First-principles data

Task: estimate the LDA result for neutral In_i in InGa3As2Sb2 [Pmm2, #25] (32-atom supercell, referenced to the pure elements) (remark: doubtful: it includes the strain energy of another functional's geometry).
Answer: energy of formation 2.07 eV

Q: What does mBEEF give for HfPdNi (1 1 0) [I4mm, #107] (11.6 Å thick layer)?
A: The workfunction is 4.15 eV.

Q: What does PET-MAD-S 1.6 (machine-learned potential) give for Cs2ZnSi (0 1 0) [Cmcm, #63] (11.6 Å thick layer)?
A: The specific surface energy is 0.38 J/m2.

Task: estimate the LDA result for P substituting for As in As2Te3 [P-1] (1 in 14) (remark: doubtful: it includes the strain energy of another functional's geometry).
Answer: substitution energy E_sub 0.56 eV

Task: estimate the r2SCAN result for neutral V_Au in PtPd3Au2 [P4/mmm, #123] (24-atom supercell, referenced to the pure elements).
Answer: energy of formation 1.28 eV

Q: What does HSE06 give for Ba2Pt2In (1 0 0) [C2/c, #15] (10.1 Å thick layer) (remark: doubtful: it includes the strain energy of another functional's geometry)?
A: The specific surface energy is 0.56 J/m2.

Task: estimate the HSE06 result for the (110) surface of Ni3B [I-4] (11.8 Å film).
Answer: average DOS within approximately ±0.2 eV of the Fermi level 0.434 states/eV per atom

Q: What does revTPSS give for neutral Ge_Au in CaAuZn2Ge [I4mm, #107] (25-atom supercell, referenced to the pure elements) (remark: doubtful: it includes the strain energy of another functional's geometry)?
A: The energy of formation is 0.15 eV.

Q: What does PBEsol give for neutral V_Te (site 3 of 6) in Mg2HgZn3Te6 [P3m1, #156] (36-atom supercell, referenced to the pure elements)?
A: The energy of formation is 1.29 eV.

Task: estimate the MACE-MPA-0 (machine-learned potential) result for InGa3Al2AsSb5 [P1, #1].
Answer: G_VRH 24.23 GPa, E_Hill 62.44 GPa, maximum zone-centre vibrational frequency of the computational cell 303.1 cm-1, ΔE_mix vs. C2 Ga4Al2AsSb5 and C2 In4Al2AsSb5 6.922 meV/atom, Voigt-Reuss-Hill Poisson ratio ν_VRH 0.288 and empirically predicted hardness HV 3.659 GPa

Task: estimate the r2SCAN result for S substituting for Se in Au3VSe4 [P-43m] (1 in 16).
Answer: calculated widest DOS gap near the Fermi level EF 0.649 eV and calculated E_LUMO − E_HOMO 0.649 eV

Task: estimate the HSE06 result for Hf3ZrIn3 (0001) [P63/m, #176] (7.5 Å thick layer).
Answer: calculated energy band gap 0.00 eV

Task: estimate the r2SCAN+rVV10 result for PtAl3 [Pnma, #62].
Answer: average DOS within approximately ±0.4 eV of the Fermi level 0.222 states/eV per atom

Q: What does PBEsol give for the (11-20) surface of Cd2HgZn2Se5 [R3m] (6.3 Å film)?
A: The EA is 4.20 eV.

Task: estimate the LDA result for neutral v_Mo (site 1 of 2) in Mo3VTe8 [P-6m2, #187] (calculated in a cell of 36 atoms) (remark: doubtful: the moment doesn't fit the electron count, so bands are partly filled on this k-mesh).
Answer: calculated E_LUMO − E_HOMO 0.000 eV

Q: What does HSE06 give for MnFe2PtNi2 (1 1 0) [P4mm, #99] (7.4 Å thick layer) (remark: not the ground state)?
A: The calculated energy band gap is 0.00 eV.

Task: estimate the PBEsol result for In3Se2S2 (0 1 0) [C2/m, #12] (7.7 Å thick layer).
Answer: specific surface energy 0.35 J/m2

Q: What does EAM (force field) give for Fe2Co3Pt4 [C2/m, #12]?
A: The mean atomic volume is 12.6 Å^3/atom.

Q: What does r2SCAN give for Hf_La in LaPd2Sb2 [Cmme, #67] (substituted fraction x = 1/6)?
A: The unit cell dimension a is 6.526 Å, the cell length b is 6.555 Å, the unit-cell parameter c is 10.72 Å, the average bond length at the dopant site (18 nearest neighbors) is 3.620 Å and the relative variation of the volume per atom is -0.208 %.

Task: estimate the PBEsol result for Ag4SiSe4 (0 1 0) [Cm, #8] (17.6 Å thick layer).
Answer: ionisation energy 5.35 eV

Task: estimate the LDA result for BaMgY2O5 [Immm, #71] (remark: doubtful: it includes the strain energy of another functional's geometry).
Answer: enthalpy of formation -3.51 eV/atom

Task: estimate the PET-OMat-S (machine-learned potential) result for neutral Rb_i in Rb2CaZn2S4 [C2/m, #12] (36-atom supercell, referenced to the pure elements).
Answer: energy of formation 1.27 eV

In experiments on Cu0.6Au0.4 (alloy), the mean surface energy is 0.93 J/m² (1123 K).
Task: estimate the r2SCAN+rVV10 result for Au2Cu3 (0001) [R-3m, #166] (14.3 Å thick layer).
Answer: specific surface energy 1.62 J/m2

Task: estimate the r2SCAN+SOC result for HfTaTe [P4/nmm] (remark: doubtful).
Answer: average DOS within approximately ±0.4 eV of the Fermi level 0.584 states/eV per atom

Task: estimate the r2SCAN result for In4GaAs5 (1 0 0) [I-4, #82] (14.2 Å thick layer).
Answer: EA 3.80 eV

Q: What does HSE06 give for Ca2CuFeO3Se (1 0 0) [P4/nmm, #129] (3.8 Å thick layer)?
A: The net spin moment is 0.61 μB per atom.

Task: estimate the HSE06 result for S_Cl in K4H3Cl [Cmmm, #65] (substituted fraction x = 1/8) (remark: doubtful).
Answer: largest single-site spin moment (m_max) 0.813 Bohr magnetons

Q: What does PBEsol give for Ba4Li3AgCu4As8 [I-42m, #121]?
A: The average DOS within approximately ±0.4 eV of the Fermi level is 0.372 states/eV per atom, the G_VRH is 36.13 GPa, the E_Hill is 90.96 GPa, the ΔE_mix vs. P4/nmm BaAgCuAs2 and P4/nmm BaLiCuAs2 is -7.688 meV/atom, the Voigt-Reuss-Hill Poisson ratio ν_VRH is 0.259 and the longitudinal wave speed cL in a polycrystal is 4.207 km s⁻¹.

Task: estimate the LDA result for Re_Zn (site 3 of 3) in Zn3Mo2O9 [P21/m, #11] (substituted fraction x = 1/6).
Answer: net spin magnetization integrated over the cell 1 Bohr magnetons and largest single-site spin moment (m_max) 0.716 Bohr magnetons

Q: What does PBEsol+DMFT give for CaCo2Si2N (1 0 0) [I4/mmm, #139] (3.7 Å thick layer)?
A: The long-time d-shell moment in the paramagnet (maximum over sites) is 0.436 Bohr magnetons, the instantaneous d-shell moment (maximum over sites) is 1.422 Bohr magnetons and the mass enhancement m*/m is 1.794.

Q: What does HSE06 give for manganese (0 1 0) [Cmcm, #63] (13.7 Å thick layer) (remark: doubtful: it includes the strain energy of another functional's geometry)?
A: The specific surface energy is 3.27 J/m2.

Q: What does r2SCAN give for V4C3 (10-11) [R-3m, #166] (5.0 Å thick layer)?
A: The average DOS within approximately ±0.2 eV of the Fermi level is 0.554 states/eV per atom.